DFT results

r2SCAN predicts that LiInBiCl [P6̄m2, hexagonal] has a mean Fermi velocity of 3.317 10⁵ m/s.